According to r²SCAN, interstitial O near the interfaces of the HfO2/SiO2 stack on Si(110) (4.0 Å into the amorphous HfO2 from interface 3, the second interface of SiO2 with HfO2, bonded to 2 Hf + 1 O at charge 0, bonded to 3 Hf at charge -2) (remark: one site in one model; one charge is only metastable; the defect moves or rebonds away from this site; its depth differs with its charge; the same calculation in HSE06 missed its lab check) has a transition level above valence band of Si (0/-2) of -1.75 eV.
At the r²SCAN level, interstitial H near the interfaces of the Hf0.5Zr0.5O2/SiO2 stack on Si(001) (1.7 Å on the SiO2 side of interface 2, the first interface of SiO2 with Hf0.5Zr0.5O2, bonds to 1 O (q = +1), to 2 Hf (q = -1)) (remark: one site in one model; one charge is only metastable; its depth differs with its charge; the same calculation in HSE06 missed its lab check) shows a transition level above valence band of Si (0/-1) of -1.94 eV.
At the HISS level, near-interface O interstitial in Si2N2O/Si(001) (bonded to 2 Si (charge 0) or 2 Si (charge -2), 0.3 Å into Si from interface 2) (remark: one site in one model; one charge is only metastable; its rebonding leaves an atom further out short of a bond; the defect moves or rebonds away from this site; the same calculation in HSE06 missed its lab check) shows a transition level above valence band of Si (0/-1) of 2.91 eV.
At the HSE level, P-for-Si substitution near the HfO2/Si(001) interface (top interface HfO2/Si(001), no. 1, 0.4 Å on the Si side) (remark: one site in one model; includes a wider rearrangement of the stack; this method missed its lab check) shows a transition level above valence band of Si (+1/-1) of 1.01 eV.
At the HSE level, V_Si near the fully strained Si0.5Ge0.5/Si(001) heterointerface (4.8 Å into Si from interface 1, 4-fold Si-coordinated site) (remark: one site in one model; this method missed its lab check) shows a transition level above valence band of Si (-1/-2) of 0.83 eV and a transition level below conduction band of Si (-1/-2) of 0.29 eV.
At the HSE level, Pt_Si + H near the Si3N4/Si(001) interface (3.9 Å on the silicon side of interface no. 1) (remark: one site in one model; not checked against measurements) shows a transition level above valence band of Si (+1/0) of 0.23 eV and a transition level above valence band of Si (0/-1) of 0.54 eV.
According to r²SCAN, an O vacancy with added 2 F near the interface of Si4O5N2 on Si(001) (0.6 Å into the Si from interface 2) (remark: one site in one model; one charge is only metastable; the same calculation in HSE06 missed its lab check) has a transition level above valence band of Si (+1/0) of -0.59 eV.
According to r²SCAN, interstitial copper close to the interface of SiO2 with the (001) face of silicon (model 2) (2.7 Å into the Si from interface 1, bonded to 1 O + 6 Si at charge +1, bonded to 1 O + 1 Si at charge -1) (remark: one site in one model; includes a wider rearrangement of the stack; its depth differs with its charge) has a transition level above valence band of Si (+1/-1) of 0.70 eV.
At the TASK level, a silicon monovacancy near the interface of Al2O3 with the (001) face of silicon (3.0 Å into the Si from interface 2, the lower (001) face of Si against Al2O3, at a site bonded to 4 Si) (remark: one site in one model; one charge is only metastable; a nearby site is lower; a lower state of another sort isn't counted; the same calculation in HSE06 missed its lab check) shows a transition level above valence band of Si (+2/+1) of -0.53 eV.
At the HISS level, interstitial H near the interface of ZrO2/SiO2 on Si(001) (2.1 Å into the amorphous SiO2 from interface 2, the first interface of SiO2 with ZrO2, bonded to 1 O at charge +1, bonded to 1 Zr at charge -1) (remark: one site in one model; the same calculation in HSE06 missed its lab check) shows a transition level above valence band of Si (+1/-1) of 0.68 eV.